Calculated properties

DFT (r2SCAN) predicts that CaLaPt4Sn2 (space group P-6m2) has a 5d-projected electron count per La site in the occupied bands of 2.1, a centroid of the occupied La 5d PDOS (E_F = 0) of -2.85 eV, a 4f-projected electron count per La site in the occupied bands of 0.2, a centroid of the occupied La 4f PDOS (E_F = 0) of -2.33 eV, a 5d-projected electron count per Pt site in the occupied bands of 9.1 and a centroid of the occupied Pt 5d PDOS (E_F = 0) of -3.18 eV.